{"formula": "Si(100)-2×1 fully covered by H-Si-Si-H dimers", "case": "one impact of a neutral 25 eV H atom, 0° incidence, line of flight 1.92 Å from Si located 1.2 Å under the top and 0.14 Å from Si located 2.5 Å under the top, surface temperature 0 K, depths relative to the host's highest atom, below positive", "xc": "r²SCAN molecular dynamics", "remark": "the pseudopotentials make the closest collision's repulsion too low; one trajectory, not a mean", "gain in potential energy (at 0.1 fs) [eV]": -0.05, "gain in potential energy (at 1 fs) [eV]": -0.08, "gain in potential energy (at 1.9 fs) [eV]": -0.14, "gain in potential energy (at 2.9 fs) [eV]": -0.23, "gain in potential energy (at 3.8 fs) [eV]": -0.38, "gain in potential energy (at 4.7 fs) [eV]": -0.41}
{"formula": "initially bare W(110), then modified (added H: 14.2 per nm²)", "case": "recoil ejection of H from the surface, kick along the outward normal to the H atom, which has 3 H-W bonds to the surface and is outermost, 0.85 nm² cell at 0 K, one trajectory after a recoil of 3.294 eV", "xc": "r²SCAN molecular dynamics", "gain in potential energy (at 2.21 fs) [eV]": 0.57, "gain in potential energy (at 4.81 fs) [eV]": 1.63, "gain in potential energy (at 8.37 fs) [eV]": 2.55, "gain in potential energy (at 13.57 fs) [eV]": 2.88, "gain in potential energy (at 20.56 fs) [eV]": 3.03}
{"formula": "hydroxylated m-HfO₂(1̄11) (2.3 terminal + 2.3 bridging OH nm⁻²) after 4.6 nm⁻² OH → Cl exchanges", "case": "one impact of a neutral 25 eV Ar atom, normal incidence, impact parameters 0.71 Å to Cl (1.5 Å above the surface) and 0.86 Å to Hf (0.8 Å below), slab at 0 K, depth measured from the topmost host atom, positive inward", "xc": "r²SCAN molecular dynamics", "remark": "one trajectory, not a mean", "gain in potential energy (at 219.7 fs) [eV]": 11.43}
{"formula": "initially adsorbate-free Mo(100) slab with S added at an areal density of 5.1 nm⁻²", "case": "recoil ejection of S from the surface, single trajectory, topmost S bonded to 5 Mo atoms of the slab and given 7.471 eV of kinetic energy along the outward normal, 0.79 nm² supercell, T = 0 K", "xc": "r²SCAN molecular dynamics", "gain in potential energy (at 8.13 fs) [eV]": 0.73, "gain in potential energy (at 17.01 fs) [eV]": 2.11, "gain in potential energy (at 25.47 fs) [eV]": 3.43, "gain in potential energy (at 37.99 fs) [eV]": 4.90, "gain in potential energy (at 54.43 fs) [eV]": 5.72, "gain in potential energy (at 71.41 fs) [eV]": 6.34}